Task: estimate the PBEsol + harmonic transition-state theory on rescaled r²SCAN geometries and vibrations result for interstitial S diffusion in tantalum [P42/mnm, #136] (in the (001) plane, where transport is slowest) (remark: not checked against measurements).
Answer: log10 of the diffusion coefficient in m²/s at 100 °C -20.8, log10 of the diffusion coefficient in m²/s at 400 °C -14.1, log10 of the diffusion coefficient in m²/s at 800 °C -11.2, apparent activation energy of the diffusion coefficient at 400 °C 1.10 eV and common logarithm of the diffusion frequency factor D₀ in m²/s at 400 °C -5.9

Task: estimate the RPBE + harmonic transition-state theory on rescaled r²SCAN geometries and vibrations result for an extra He atom in amorphous W2N (mean over cells, no tunneling) (remark: not checked against measurements; leaves out a cell with no converged saddle; for H in metallic glasses such barriers are mostly above the measured ones; a learned potential made the glass; may be off by several orders of magnitude).
Answer: log₁₀ D (D in m²/s) at 25 °C -58.4, log₁₀ D (D in m²/s) at 100 °C -48.0 and log₁₀ D (D in m²/s) at 400 °C -29.5

Task: estimate the r²SCAN + harmonic transition-state theory result for interstitial He diffusion in nickel monoaluminide [Pm-3m, #221] (remark: not checked against measurements; rough, as the barrier is comparable to kT; most of the impurity would be trapped at vacancies, so a measured diffusivity would be lower).
Answer: log10 of the diffusion coefficient in m²/s at 100 °C -7.3, log10 of the diffusion coefficient in m²/s at 400 °C -7.1, log10 of the diffusion coefficient in m²/s at 800 °C -7.0, apparent activation energy of the diffusion coefficient at 400 °C 0.04 eV and common logarithm of the diffusion frequency factor D₀ in m²/s at 400 °C -6.8

Task: estimate the r²SCAN + harmonic transition-state theory result for interstitial S diffusion in dimolybdenum carbide [Pbcn, #60] (S replacing C at rest, the C atom expelled, D along [010] (slowest direction)) (remark: not checked against measurements; the lowest interstitial has a host atom off its site, which may take a high barrier to reach; in the undisturbed crystal it would dissolve less, bind to vacancies more strongly and perhaps move faster; one saddle of the network is mostly a move of host atoms, with an assumed prefactor; most of the impurity would be trapped at vacancies, so a measured diffusivity would be lower; reaching this path from the most stable site may cost more).
Answer: log10 of the diffusion coefficient in m²/s at 100 °C -40.9, log10 of the diffusion coefficient in m²/s at 400 °C -25.8, log10 of the diffusion coefficient in m²/s at 800 °C -18.8, apparent activation energy of the diffusion coefficient at 400 °C 2.51 eV and common logarithm of the diffusion frequency factor D₀ in m²/s at 400 °C -7.0

Q: What does RPBE + harmonic transition-state theory on rescaled r²SCAN geometries and vibrations give for interstitial S diffusion in niobium trialuminide [I4/mmm, #139] (near-isotropic diffusion, value for the slowest direction) (remark: not checked against measurements; most of the impurity would be trapped at vacancies, so a measured diffusivity would be lower; reaching this path from the most stable site may cost more)?
A: The log10 of the diffusion coefficient in m²/s at 100 °C is -21.1, the log10 of the diffusion coefficient in m²/s at 400 °C is -14.0, the log10 of the diffusion coefficient in m²/s at 800 °C is -10.8, the apparent activation energy of the diffusion coefficient at 400 °C is 1.17 eV and the common logarithm of the diffusion frequency factor D₀ in m²/s at 400 °C is -5.2.

Q: What does r²SCAN + harmonic transition-state theory give for interstitial B diffusion in N5Ta4 [I4/m, #87] (in the (001) plane, where transport is slowest) (remark: not checked against measurements; the barrier for three-dimensional diffusion is at rougher settings; one hop wasn't confirmed by a DFT saddle, so a barrier may be higher; a lower path may have been missed; most of the impurity would be trapped at vacancies, so a measured diffusivity would be lower)?
A: The log10 of the diffusion coefficient in m²/s at 100 °C is -52.8, the log10 of the diffusion coefficient in m²/s at 400 °C is -32.0, the log10 of the diffusion coefficient in m²/s at 800 °C is -22.4, the apparent activation energy of the diffusion coefficient at 400 °C is 3.44 eV and the common logarithm of the diffusion frequency factor D₀ in m²/s at 400 °C is -6.2.

Task: estimate the r²SCAN + harmonic transition-state theory result for one oxygen atom introduced into the amorphous W64B20N16 structure (without quantum tunnelling, averaged across cells) (remark: not checked against measurements; a most stable site has a host atom moved to another place, and a lower one may have been missed; an unconverged hop may be higher; for H in metallic glasses such barriers are mostly above the measured ones; a learned potential made the glass; may be off by several orders of magnitude).
Answer: log₁₀ D (D in m²/s) at 25 °C -46.0, log₁₀ D (D in m²/s) at 100 °C -38.1 and log₁₀ D (D in m²/s) at 400 °C -24.1

Task: estimate the r²SCAN + harmonic transition-state theory result for interstitial F diffusion in hafnium diboride [P6/mmm, #191] (along the fastest diffusion direction, in the (001) plane) (remark: not checked against measurements; most of the impurity would be trapped at vacancies, so a measured diffusivity would be lower).
Answer: log10 of the diffusion coefficient in m²/s at 100 °C -25.6, log10 of the diffusion coefficient in m²/s at 400 °C -16.9, log10 of the diffusion coefficient in m²/s at 800 °C -12.8, apparent activation energy of the diffusion coefficient at 400 °C 1.45 eV and common logarithm of the diffusion frequency factor D₀ in m²/s at 400 °C -6.0